Relaxed structures from a DFT study of an O vacancy near the interface of HfO2 on Ge(001)

They can include metastable forms and reference structures, such as a clean host or a free molecule. Learned potentials proposed many of the starting structures, and made any amorphous part.

A reaction's end (Ge88H5Hf37O85, charge +1), relaxed in r2SCAN:
215
Lattice="11.3521 0 0 0 11.3521 0 -0.0988 -0.4446 27.7928" pbc="T T T"
Ge 11.063 8.856 0.403
Ge 0.413 2.495 0.479
Ge 8.192 5.548 0.523
Ge 5.886 7.977 0.495
Ge 8.739 0.048 0.648
Ge 2.707 0.079 0.597
Ge 5.158 3.257 0.673
Ge 3.357 5.036 0.661
Ge 9.845 7.069 1.66
Ge 7.095 9.828 1.709
Ge 4.236 1.4 1.945
Ge 1.503 4.129 1.948
Ge 1.313 9.93 1.935
Ge 10.109 1.439 2.039
Ge 6.972 4.13 2.049
Ge 4.238 6.922 1.958
Ge 11.311 5.638 3.149
Ge 8.5 8.444 3.237
Ge 5.683 11.239 3.211
Ge 2.782 8.438 3.252
Ge 8.526 2.773 3.36
Ge 2.807 2.703 3.453
Ge 5.667 5.621 3.474
Ge 0.018 11.285 3.484
Ge 7.101 1.275 4.698
Ge 9.938 4.252 4.716
Ge 1.376 6.994 4.665
Ge 4.244 9.855 4.683
Ge 4.237 4.153 4.812
Ge 7.11 7.076 4.774
Ge 9.888 9.82 4.753
Ge 1.426 1.333 4.894
Ge 5.693 2.71 6.145
Ge 2.789 5.596 6.136
Ge -0.022 8.393 6.129
Ge 11.324 2.802 6.19
Ge 8.519 5.64 6.173
Ge 5.652 8.462 6.162
Ge 2.87 11.238 6.209
Ge 8.486 11.246 6.161
Ge 4.295 1.322 7.613
Ge 9.893 1.337 7.573
Ge 1.414 4.204 7.606
Ge 7.095 4.162 7.552
Ge 4.21 7.011 7.554
Ge 9.937 7.019 7.62
Ge 1.401 9.799 7.56
Ge 7.084 9.855 7.602
Ge -0.023 -0.116 8.953
Ge 5.696 -0.096 9.037
Ge 2.854 2.766 8.993
Ge 8.506 2.773 9.002
Ge -0.009 5.591 9.031
Ge 5.634 5.57 8.952
Ge 2.789 8.389 9.004
Ge 8.52 8.458 9.027
Ge 1.398 1.314 10.331
Ge 7.061 6.993 10.348
Ge 7.117 1.345 10.433
Ge 9.958 4.149 10.442
Ge 4.227 9.813 10.376
Ge 4.245 4.189 10.46
Ge 1.363 7.011 10.481
Ge 9.953 9.867 10.488
Ge 2.803 -0.09 11.732
Ge 0.026 2.66 11.83
Ge 5.691 2.741 11.847
Ge 8.517 5.634 11.764
Ge 5.614 8.362 11.771
Ge 8.582 0.007 11.892
Ge 2.734 5.546 11.884
Ge -0.005 8.438 11.971
Ge 7.057 9.882 13.072
Ge 4.169 1.325 13.173
Ge 7.282 4.065 13.184
Ge 4.171 6.954 13.249
Ge 1.327 4.107 13.321
Ge 9.893 6.963 13.35
Ge 1.487 9.916 13.304
Ge 10.033 1.334 13.444
Ge 5.863 5.609 14.321
Ge 5.51 -0.222 14.447
Ge 8.179 8.315 14.531
Ge 10.824 5.071 14.557
Ge 3.18 8.743 14.614
Ge 2.641 2.505 14.685
Ge 9.127 3.271 14.67
O 6.741 7.188 14.726
Ge 0.284 0.056 14.88
O 4.43 9.928 15.256
O 1.519 1.275 15.546
H 6.299 0.479 15.576
O 5.79 5.175 16.046
H 11.273 5.355 15.977
O 3.518 2.834 16.151
O 2.528 8.564 16.226
O 8 8.765 16.245
O 2.982 5.64 16.33
O 10.979 10.729 16.341
O 8.749 2.98 16.394
O 8.422 5.89 16.691
Hf 6.562 7.083 16.867
O 0.021 7.887 17.036
O 4.16 0.434 17.314
O 4.859 7.919 17.263
Hf 1.854 6.91 17.409
O 8.016 0.508 17.517
O 5.763 2.961 17.508
Hf 7.471 4.133 17.526
Hf 3.994 4.421 17.531
Hf 3.988 9.672 17.613
H 2.042 10.675 17.585
Hf 2.367 1.383 17.72
Hf 6.072 0.993 17.878
O 0.268 5.656 17.93
O 6.056 10.201 17.977
O 2.179 3.352 18.109
Hf 0.169 9.676 18.05
Hf 8.125 9.814 18.118
Hf 9.813 6.686 18.18
O 5.839 5.564 18.392
O 0.47 1.165 18.514
Hf 9.675 1.569 18.508
O 7.565 7.703 18.529
O 2.026 8.47 18.763
O 9.83 8.619 18.764
O 2.811 5.703 18.876
O 9.814 10.901 18.86
O 8.036 2.741 19.048
O 10.451 3.476 18.977
O 8.317 5.262 18.992
Hf 0.876 4.287 19.306
O 3.993 9.924 19.616
O 2.839 1.121 19.716
O 5.7 0.895 19.804
O 4.219 3.746 19.84
Hf 6.765 6.437 19.952
O 0.651 10.21 20.005
O 7.679 10.173 20.078
O 10.237 6.167 20.171
Hf 9.048 4.036 20.493
O 5.933 8.153 20.528
O 10.065 1.386 20.601
Hf 0.956 0.848 20.657
Hf 5.742 10.237 20.694
O 1.233 2.866 20.815
Hf 3.405 5.432 20.835
Hf 2.436 9.133 20.755
Hf 4.422 2.069 20.864
O 1.246 5.456 21.007
Hf 9.477 10.45 20.985
O 3.329 7.364 21.306
O 7.828 5.443 21.363
O 5.348 5.777 21.489
O 10.459 3.943 21.924
Hf 10.995 6.751 21.94
O 9.502 8.619 21.885
O 2.008 10.863 21.984
O 8.061 3.032 22.085
O 0.888 8.343 22.11
O 4.141 9.544 22.083
O 5.415 0.344 22.237
O 10.897 -0.125 22.334
O 8.322 0.172 22.325
O 3.209 1.763 22.45
O 5.345 3.129 22.44
Hf 5.135 7.753 22.417
O 3.044 4.396 22.516
Hf 1.026 3.889 22.625
O 6.715 9.268 22.686
Hf 9.668 1.873 22.752
Hf 6.74 4.503 22.793
Hf 3.63 -0.097 23.321
O 0.352 2.059 23.394
O 9.553 6.471 23.354
O 6.775 6.739 23.375
Hf 0.587 9.893 23.446
O 0.658 5.728 23.52
Hf 8.372 8.223 23.624
Hf 6.793 -0.146 23.78
Hf 3.879 3.202 23.94
O 4.595 7.495 24.341
O 2.42 9.892 24.314
O 9.569 3.406 24.433
O 10.319 9.081 24.421
O 9.21 0.975 24.581
O 4.961 4.744 24.642
O 5.007 10.455 24.626
O 6.669 1.681 24.748
O 1.895 3.693 24.654
O 7.417 4.557 24.74
O 3.121 1.396 24.899
O 7.954 9.889 24.876
O 0.261 -0.111 25.115
Hf 9.396 5.399 25.061
Hf 1.144 1.735 25.245
Hf 6.108 6.329 25.298
Hf 1.472 5.734 25.442
O 8.14 7.016 25.459
Hf 8.236 2.48 25.629
Hf 3.67 8.883 25.569
Hf 9.699 10.649 25.583
O 2.179 7.54 25.689
O 11.026 5.734 26.164
O 11.195 2.487 26.642
O 5.24 7.827 26.648
O 2.676 4.958 26.874
H 0.267 8.06 26.871
O 8.493 0.612 26.97
H 5.532 2.429 27.048
O 8.645 4.13 26.953
O 3.387 9.965 27.236
O 1.575 0.899 27.565
O 6.702 6.066 27.595
O 9.845 9.798 27.569

A reaction's end (Ge88H5Hf37O85, charge +1), relaxed in r2SCAN:
215
Lattice="11.3521 0 0 0 11.3521 0 -0.0988 -0.4446 27.7928" pbc="T T T"
Ge 11.056 8.859 0.418
Ge 0.398 2.518 0.491
Ge 8.174 5.554 0.532
Ge 5.867 7.978 0.496
Ge 2.7 0.088 0.586
Ge 8.718 0.054 0.676
Ge 5.151 3.274 0.673
Ge 3.347 5.051 0.675
Ge 9.831 7.077 1.663
Ge 7.076 9.831 1.711
Ge 4.23 1.409 1.935
Ge 1.31 9.945 1.931
Ge 10.099 1.456 2.042
Ge 1.494 4.144 1.956
Ge 4.227 6.936 1.968
Ge 6.96 4.14 2.058
Ge 11.302 5.656 3.151
Ge 8.491 8.458 3.237
Ge 5.675 11.254 3.21
Ge 2.777 8.459 3.254
Ge 2.805 2.715 3.448
Ge 8.522 2.792 3.364
Ge 0.017 -0.047 3.477
Ge 5.662 5.64 3.477
Ge 7.096 1.293 4.692
Ge 9.932 4.274 4.716
Ge 1.368 7.017 4.66
Ge 9.885 9.845 4.739
Ge 4.237 9.876 4.683
Ge 4.231 4.17 4.804
Ge 7.104 7.095 4.772
Ge 1.42 1.351 4.888
Ge 8.487 -0.083 6.15
Ge 5.691 2.733 6.133
Ge 2.786 5.618 6.125
Ge 11.326 8.424 6.117
Ge 2.864 -0.091 6.205
Ge 11.322 2.825 6.183
Ge 8.516 5.666 6.169
Ge 5.65 8.485 6.156
Ge 7.089 4.188 7.541
Ge 4.205 7.036 7.542
Ge 4.292 1.348 7.596
Ge 9.889 1.365 7.565
Ge 1.412 4.229 7.592
Ge 9.934 7.058 7.602
Ge 1.394 9.827 7.556
Ge 7.088 9.881 7.587
Ge -0.029 -0.085 8.949
Ge 5.629 5.597 8.94
Ge 5.699 -0.067 9.01
Ge 2.853 2.791 8.974
Ge 8.501 2.805 8.99
Ge -0.006 5.636 9
Ge 2.79 8.418 8.992
Ge 8.522 8.491 9.015
Ge 1.408 1.342 10.316
Ge 7.059 7.025 10.329
Ge 4.237 9.85 10.348
Ge 7.107 1.373 10.414
Ge 4.24 4.214 10.444
Ge 9.961 4.201 10.401
Ge 1.362 7.043 10.464
Ge 9.944 9.899 10.483
Ge 2.806 -0.082 11.713
Ge 8.52 5.67 11.739
Ge 5.616 8.4 11.747
Ge 0.022 2.716 11.774
Ge 5.685 2.767 11.833
Ge 8.581 0.061 11.878
Ge 2.735 5.58 11.865
Ge 0.023 8.493 11.954
Ge 7.039 9.932 13.055
Ge 4.145 1.362 13.157
Ge 7.291 4.09 13.153
Ge 4.167 7.001 13.223
Ge 1.315 4.148 13.292
Ge 9.907 7.008 13.31
Ge 1.421 10.042 13.309
Ge 10.112 1.342 13.378
Ge 5.866 5.642 14.28
Ge 5.468 -0.195 14.436
Ge 10.806 5.106 14.529
Ge 8.184 8.359 14.49
Ge 9.147 3.259 14.611
Ge 3.103 8.757 14.589
Ge 2.599 2.535 14.669
O 6.775 7.205 14.706
Ge 0.131 0.027 15.032
O 4.351 9.97 15.256
O 1.49 1.34 15.546
H 6.261 0.465 15.587
H 11.26 5.409 15.943
O 5.797 5.213 16.015
O 3.475 2.873 16.154
O 2.511 8.474 16.233
O 8.009 8.797 16.231
O 8.748 2.987 16.348
O 2.938 5.653 16.358
H 1.878 10.295 16.513
O 8.441 5.908 16.716
Hf 6.603 7.079 16.831
O 11.224 7.904 17.094
O 4.938 7.989 17.212
O 4.214 0.507 17.308
O 1.949 10.615 17.429
O 7.93 0.542 17.546
O 5.743 3.038 17.48
Hf 7.493 4.146 17.482
Hf 3.987 4.458 17.534
Hf 1.788 6.873 17.452
Hf 2.375 1.447 17.642
Hf 4.106 9.737 17.569
Hf 6.069 1.113 17.929
O 9.989 10.874 17.914
O 0.208 5.665 17.998
O 2.176 3.394 18.139
Hf 8.152 9.844 18.067
O 6.057 10.239 18.132
Hf 0.144 9.558 18.207
Hf 9.742 6.738 18.288
Hf 9.67 1.536 18.441
O 5.825 5.599 18.37
O 0.496 1.242 18.515
O 7.616 7.696 18.518
O 2.831 5.744 18.892
O 7.983 2.729 18.994
O 10.396 3.438 18.991
O 8.297 5.244 19.001
O 1.783 8.325 18.969
O 9.783 8.692 19.043
Hf 0.818 4.247 19.324
O 3.923 9.849 19.569
O 2.826 1.102 19.683
O 5.67 0.931 19.833
O 4.207 3.748 19.848
Hf 6.753 6.418 19.941
O 7.789 10.304 20.037
O 0.306 10.223 20.119
O 10.18 6.143 20.24
O 9.978 1.132 20.414
Hf 8.981 3.974 20.498
O 5.972 8.167 20.506
Hf 0.962 0.84 20.574
Hf 5.75 10.232 20.582
O 1.187 2.822 20.841
Hf 3.382 5.411 20.85
Hf 2.429 9.044 20.822
Hf 4.381 2.072 20.878
O 1.209 5.415 21.008
Hf 9.537 10.335 21.059
O 7.792 5.392 21.364
O 3.324 7.333 21.393
O 5.338 5.781 21.474
O 10.419 3.775 21.901
O 1.998 10.814 21.921
Hf 10.966 6.747 21.986
O 9.52 8.548 21.975
O 4.181 9.534 22.029
O 8.019 2.961 22.079
O 5.432 0.303 22.211
O 0.874 8.33 22.157
O 10.883 -0.068 22.401
O 8.362 0.092 22.398
Hf 5.177 7.746 22.424
O 3.182 1.719 22.453
O 5.317 3.113 22.454
O 3.011 4.331 22.498
Hf 0.993 3.849 22.652
O 6.754 9.207 22.719
Hf 9.66 1.823 22.803
Hf 6.728 4.462 22.811
Hf 3.636 -0.134 23.279
O 9.531 6.414 23.397
O 6.767 6.685 23.396
O 0.327 2.063 23.485
O 0.629 5.681 23.518
Hf 0.573 9.912 23.475
Hf 8.363 8.179 23.707
Hf 6.786 -0.197 23.768
Hf 3.854 3.169 23.959
O 4.59 7.482 24.329
O 2.42 9.881 24.278
O 9.514 3.385 24.435
O 10.319 9.072 24.456
O 9.233 0.974 24.639
O 4.989 10.413 24.604
O 6.668 1.632 24.737
O 1.904 3.681 24.677
O 4.91 4.722 24.666
O 7.367 4.522 24.768
O 3.134 1.373 24.9
O 7.946 9.871 24.926
Hf 9.365 5.352 25.112
O 0.271 -0.137 25.162
Hf 1.159 1.71 25.3
Hf 6.067 6.294 25.314
Hf 1.462 5.722 25.45
O 8.114 6.985 25.493
Hf 3.659 8.872 25.56
Hf 9.691 10.635 25.622
Hf 8.2 2.446 25.656
O 2.158 7.537 25.651
O 11.015 5.719 26.169
O 5.209 7.814 26.647
O 11.19 2.508 26.65
O 2.662 4.993 26.892
H 0.241 8.068 26.874
O 8.466 0.614 26.994
H 5.534 2.46 27.045
O 8.629 4.125 26.962
O 3.353 9.978 27.202
O 1.574 0.927 27.565
O 6.671 6.056 27.598
O 9.832 9.804 27.597

A reaction's end (Ge88H5Hf37O85, charge +1), relaxed in HSE06:
215
Lattice="11.3521 0 0 0 11.3521 0 -0.0988 -0.4446 27.7928" pbc="T T T"
Ge 11.074 8.821 0.432
Ge 0.391 2.472 0.492
Ge 8.178 5.545 0.523
Ge 5.881 7.973 0.498
Ge 2.691 0.073 0.601
Ge 8.77 -0.008 0.663
Ge 5.13 3.254 0.68
Ge 3.329 5.029 0.676
Ge 9.836 7.047 1.677
Ge 7.093 9.812 1.719
Ge 4.222 1.39 1.951
Ge 1.485 4.109 1.96
Ge 6.959 4.121 2.046
Ge 4.235 6.913 1.961
Ge 1.313 9.921 1.952
Ge 10.106 1.413 2.06
Ge 11.301 5.623 3.159
Ge 8.494 8.428 3.247
Ge 5.68 11.233 3.211
Ge 2.784 8.428 3.259
Ge 8.516 2.762 3.357
Ge 2.796 2.687 3.461
Ge 5.66 5.61 3.476
Ge 0.02 11.27 3.506
Ge 7.094 1.268 4.698
Ge 9.929 4.239 4.718
Ge 1.371 6.984 4.664
Ge 4.244 9.847 4.685
Ge 4.229 4.142 4.811
Ge 7.103 7.064 4.78
Ge 9.882 9.806 4.761
Ge 1.422 1.322 4.91
Ge 5.688 2.702 6.144
Ge 2.785 5.59 6.134
Ge 11.328 8.381 6.131
Ge 11.316 2.796 6.194
Ge 8.515 5.63 6.175
Ge 5.648 8.456 6.163
Ge 2.873 11.228 6.216
Ge 8.48 11.242 6.16
Ge 4.294 1.317 7.615
Ge 9.888 1.332 7.573
Ge 1.409 4.2 7.602
Ge 7.089 4.155 7.551
Ge 4.205 7.007 7.55
Ge 9.936 7.011 7.62
Ge 1.399 9.79 7.56
Ge 7.079 9.853 7.599
Ge -0.025 -0.121 8.948
Ge 5.629 5.568 8.944
Ge 5.694 -0.101 9.039
Ge 2.849 2.764 8.987
Ge 8.503 2.77 9.001
Ge -0.007 5.588 9.031
Ge 2.788 8.384 9.005
Ge 8.52 8.459 9.018
Ge 1.396 1.311 10.323
Ge 7.058 6.998 10.33
Ge 7.116 1.342 10.431
Ge 9.959 4.146 10.437
Ge 4.238 4.19 10.45
Ge 4.224 9.811 10.376
Ge 1.365 7.008 10.483
Ge 9.953 9.866 10.482
Ge 2.8 -0.089 11.729
Ge 8.52 5.647 11.738
Ge 0.026 2.655 11.824
Ge 5.681 2.741 11.829
Ge 5.618 8.361 11.763
Ge 8.587 0.007 11.886
Ge 2.737 5.545 11.887
Ge -0.004 8.442 11.963
Ge 7.273 4.08 13.134
Ge 7.058 9.885 13.061
Ge 4.167 1.331 13.166
Ge 4.181 6.957 13.246
Ge 1.327 4.101 13.315
Ge 9.89 6.97 13.332
Ge 1.481 9.921 13.303
Ge 10.033 1.335 13.44
Ge 5.882 5.618 14.315
Ge 5.514 -0.213 14.435
Ge 10.808 5.066 14.529
Ge 8.185 8.322 14.521
Ge 9.094 3.283 14.618
Ge 3.187 8.751 14.603
Ge 2.634 2.499 14.687
O 6.758 7.192 14.711
Ge 0.283 0.059 14.888
O 4.424 9.946 15.233
O 1.516 1.275 15.54
H 6.31 0.492 15.556
O 5.83 5.176 16.031
H 11.257 5.344 15.952
O 3.507 2.828 16.149
O 2.555 8.556 16.212
O 8.016 8.773 16.229
O 8.664 3.015 16.315
O 3.014 5.628 16.331
O 10.994 10.718 16.346
O 8.444 5.915 16.69
Hf 6.583 7.094 16.854
O 0.069 7.869 17.024
O 4.881 7.928 17.239
O 4.173 0.449 17.329
Hf 1.885 6.903 17.4
O 5.759 2.966 17.515
Hf 7.464 4.145 17.518
Hf 4.003 4.407 17.535
O 8.052 0.521 17.559
Hf 4.021 9.678 17.592
H 2.061 10.674 17.556
Hf 2.38 1.378 17.73
Hf 6.091 0.997 17.896
O 0.293 5.641 17.913
O 6.079 10.226 17.902
Hf 0.191 9.658 18.043
O 2.203 3.343 18.12
Hf 9.843 6.667 18.15
Hf 8.143 9.817 18.118
O 5.851 5.573 18.378
O 0.471 1.177 18.528
O 7.545 7.733 18.525
Hf 9.687 1.557 18.57
O 2.066 8.454 18.743
O 9.834 8.608 18.679
O 2.822 5.687 18.878
O 9.832 10.884 18.939
O 8.044 2.769 19.036
O 10.454 3.482 18.974
O 8.323 5.287 18.979
Hf 0.888 4.279 19.298
O 4.031 9.916 19.601
O 2.846 1.127 19.73
O 5.696 0.893 19.818
O 4.232 3.747 19.867
Hf 6.768 6.459 19.939
O 0.766 10.224 19.948
O 7.651 10.196 20.067
O 10.256 6.165 20.159
Hf 9.056 4.069 20.479
O 10.033 1.421 20.632
O 5.947 8.167 20.554
Hf 0.96 0.837 20.657
Hf 2.463 9.141 20.727
Hf 5.736 10.251 20.727
O 1.22 2.862 20.815
Hf 3.409 5.432 20.837
Hf 4.423 2.072 20.889
O 1.254 5.442 21
Hf 9.402 10.499 21.048
O 7.832 5.474 21.346
O 3.336 7.364 21.307
O 5.352 5.786 21.482
O 10.455 3.974 21.935
Hf 11.008 6.734 21.934
O 9.472 8.659 21.89
O 2.014 10.86 21.987
O 8.057 3.075 22.066
O 0.879 8.342 22.067
O 4.145 9.556 22.077
O 10.918 -0.134 22.291
O 5.4 0.36 22.266
O 8.301 0.229 22.376
Hf 5.126 7.76 22.415
O 3.198 1.772 22.461
O 5.343 3.135 22.483
O 3.042 4.405 22.524
Hf 1.026 3.89 22.616
O 6.71 9.303 22.7
Hf 9.645 1.925 22.774
Hf 6.741 4.531 22.773
Hf 3.613 -0.091 23.332
O 0.333 2.073 23.395
O 9.557 6.49 23.353
O 6.762 6.772 23.361
Hf 0.598 9.881 23.411
O 0.674 5.735 23.507
Hf 8.37 8.231 23.624
Hf 6.759 -0.161 23.823
Hf 3.861 3.226 23.954
O 4.595 7.512 24.344
O 2.428 9.854 24.288
O 9.521 3.409 24.438
O 10.335 9.076 24.406
O 9.33 0.972 24.615
O 4.989 10.475 24.647
O 1.87 3.693 24.656
O 7.385 4.64 24.703
O 4.915 4.758 24.695
O 6.767 1.644 24.828
O 3.094 1.402 24.899
O 7.982 9.908 24.876
O 0.307 -0.142 25.101
Hf 9.352 5.412 25.052
Hf 1.116 1.73 25.238
Hf 6.098 6.34 25.287
Hf 1.45 5.724 25.448
O 8.13 7.047 25.45
Hf 3.646 8.866 25.582
Hf 9.745 10.619 25.586
Hf 8.335 2.395 25.71
O 2.174 7.521 25.71
O 10.996 5.726 26.139
O 11.137 2.427 26.655
O 5.229 7.829 26.661
O 8.618 4.135 26.944
O 2.605 4.939 26.907
H 0.296 8.008 26.913
O 8.54 0.567 26.995
H 5.493 2.416 27.057
O 3.357 9.966 27.234
O 1.557 0.893 27.588
O 6.713 6.085 27.604
O 9.868 9.755 27.58

A reaction's end (Ge88H5Hf37O85, charge +1), relaxed in HSE06:
215
Lattice="11.3521 0 0 0 11.3521 0 -0.0988 -0.4446 27.7928" pbc="T T T"
Ge 11.057 8.847 0.436
Ge 0.409 2.504 0.506
Ge 8.169 5.555 0.535
Ge 5.868 7.977 0.496
Ge 2.7 0.078 0.59
Ge 8.732 0.031 0.682
Ge 5.135 3.276 0.686
Ge 3.334 5.052 0.687
Ge 9.828 7.066 1.677
Ge 7.079 9.824 1.72
Ge 4.226 1.401 1.942
Ge 1.313 9.939 1.943
Ge 1.494 4.134 1.973
Ge 4.232 6.933 1.973
Ge 10.104 1.444 2.051
Ge 6.959 4.137 2.061
Ge 11.3 5.648 3.159
Ge 8.489 8.45 3.246
Ge 5.677 11.25 3.213
Ge 2.78 8.453 3.26
Ge 8.523 2.786 3.362
Ge 0.022 -0.054 3.489
Ge 2.807 2.706 3.459
Ge 5.663 5.635 3.481
Ge 7.098 1.289 4.692
Ge 9.93 4.267 4.719
Ge 1.369 7.01 4.662
Ge 9.886 9.837 4.744
Ge 4.239 9.871 4.685
Ge 4.234 4.164 4.808
Ge 7.104 7.089 4.78
Ge 1.421 1.346 4.901
Ge 5.694 2.727 6.135
Ge 2.787 5.613 6.125
Ge 11.329 8.418 6.119
Ge 2.869 -0.097 6.21
Ge 8.489 -0.086 6.15
Ge 11.32 2.822 6.187
Ge 8.517 5.66 6.173
Ge 5.649 8.482 6.159
Ge 7.09 4.183 7.542
Ge 4.204 7.032 7.541
Ge 4.296 1.345 7.598
Ge 9.889 1.361 7.566
Ge 1.413 4.226 7.592
Ge 9.936 7.053 7.604
Ge 1.395 9.82 7.557
Ge 7.089 9.878 7.585
Ge -0.028 -0.089 8.947
Ge 5.628 5.593 8.936
Ge 5.702 -0.071 9.01
Ge 2.854 2.788 8.973
Ge 8.502 2.802 8.991
Ge -0.001 5.633 9
Ge 2.792 8.414 8.994
Ge 8.524 8.49 9.012
Ge 1.409 1.339 10.313
Ge 7.059 7.024 10.319
Ge 4.239 9.847 10.347
Ge 7.109 1.369 10.413
Ge 4.239 4.213 10.441
Ge 9.964 4.2 10.398
Ge 1.364 7.04 10.467
Ge 9.946 9.896 10.48
Ge 2.808 -0.084 11.71
Ge 8.524 5.675 11.725
Ge 5.619 8.396 11.743
Ge 0.023 2.714 11.769
Ge 5.681 2.765 11.824
Ge 8.585 0.06 11.874
Ge 2.738 5.577 11.868
Ge 0.026 8.494 11.95
Ge 7.04 9.931 13.047
Ge 7.29 4.094 13.126
Ge 4.145 1.365 13.153
Ge 4.173 7 13.224
Ge 1.315 4.143 13.288
Ge 9.905 7.013 13.3
Ge 1.424 10.039 13.305
Ge 10.114 1.342 13.371
Ge 5.883 5.646 14.274
Ge 5.467 -0.198 14.425
Ge 10.795 5.1 14.512
Ge 8.186 8.361 14.488
Ge 9.13 3.26 14.585
Ge 3.108 8.758 14.588
Ge 2.595 2.531 14.669
O 6.788 7.202 14.698
Ge 0.135 0.028 15.031
O 4.348 9.975 15.24
O 1.49 1.34 15.536
H 6.268 0.453 15.575
H 11.246 5.402 15.928
O 5.819 5.212 16
O 3.459 2.873 16.156
O 2.518 8.475 16.23
O 8.013 8.797 16.224
O 8.707 3.001 16.309
O 2.941 5.656 16.373
H 1.886 10.232 16.528
O 8.446 5.915 16.72
Hf 6.609 7.078 16.823
O 11.239 7.898 17.095
O 4.958 8.013 17.189
O 4.215 0.509 17.308
O 1.945 10.604 17.422
O 5.735 3.041 17.486
Hf 7.483 4.15 17.474
Hf 3.972 4.448 17.544
Hf 1.782 6.874 17.456
O 7.927 0.542 17.554
Hf 2.367 1.438 17.637
Hf 4.115 9.746 17.562
Hf 6.069 1.117 17.936
O 9.982 10.867 17.904
O 0.206 5.657 17.993
O 2.171 3.383 18.142
Hf 8.153 9.84 18.069
Hf 0.133 9.553 18.217
O 6.057 10.252 18.152
Hf 9.743 6.726 18.28
Hf 9.666 1.528 18.444
O 5.824 5.607 18.357
O 0.491 1.232 18.511
O 7.608 7.697 18.513
O 2.813 5.733 18.899
O 7.985 2.735 18.982
O 10.394 3.43 18.992
O 8.291 5.247 18.997
O 1.771 8.32 18.976
O 9.776 8.679 19.016
Hf 0.815 4.244 19.324
O 3.922 9.835 19.56
O 2.817 1.1 19.681
O 5.657 0.939 19.835
O 4.199 3.755 19.85
Hf 6.749 6.421 19.933
O 7.791 10.312 20.04
O 0.292 10.224 20.122
O 10.18 6.131 20.242
O 9.97 1.119 20.403
Hf 8.978 3.98 20.494
O 5.984 8.172 20.516
Hf 0.952 0.836 20.568
Hf 5.744 10.237 20.568
O 1.178 2.817 20.841
Hf 2.432 9.041 20.82
Hf 4.37 2.079 20.879
Hf 3.377 5.415 20.852
O 1.206 5.407 21.01
Hf 9.521 10.366 21.085
O 7.78 5.391 21.353
O 3.326 7.336 21.4
O 5.334 5.79 21.466
O 10.413 3.764 21.902
O 1.997 10.81 21.916
Hf 10.962 6.755 21.985
O 9.53 8.563 21.981
O 4.185 9.539 22.017
O 8.02 2.976 22.078
O 5.433 0.298 22.212
O 0.877 8.334 22.155
O 10.894 -0.042 22.398
O 8.369 0.111 22.422
Hf 5.181 7.752 22.422
O 3.185 1.715 22.455
O 5.313 3.113 22.453
O 3.006 4.323 22.489
Hf 0.988 3.856 22.648
O 6.762 9.21 22.732
Hf 9.657 1.848 22.826
Hf 6.721 4.47 22.808
Hf 3.636 -0.138 23.274
O 9.531 6.424 23.397
O 6.764 6.691 23.388
O 0.323 2.084 23.501
O 0.625 5.685 23.514
Hf 0.577 9.921 23.465
Hf 8.37 8.186 23.707
Hf 6.776 -0.207 23.775
Hf 3.848 3.175 23.952
O 4.603 7.496 24.331
O 2.423 9.874 24.27
O 9.495 3.387 24.443
O 10.327 9.084 24.452
O 4.911 4.727 24.648
O 4.983 10.421 24.604
O 9.271 0.984 24.666
O 1.906 3.692 24.675
O 6.698 1.615 24.759
O 7.361 4.544 24.761
O 3.128 1.384 24.895
O 7.96 9.882 24.925
Hf 9.348 5.357 25.109
O 0.286 -0.137 25.16
Hf 1.157 1.715 25.302
Hf 6.069 6.299 25.305
Hf 1.454 5.72 25.455
O 8.107 6.996 25.483
Hf 3.653 8.867 25.564
Hf 9.705 10.633 25.628
Hf 8.217 2.425 25.68
O 2.165 7.528 25.652
O 11.002 5.722 26.155
O 11.203 2.499 26.671
O 5.205 7.808 26.654
O 2.631 4.992 26.913
H 0.252 8.038 26.902
O 8.477 0.595 27.009
O 8.618 4.132 26.963
H 5.508 2.456 27.057
O 3.349 9.973 27.205
O 1.573 0.914 27.586
O 6.685 6.072 27.609
O 9.84 9.787 27.604
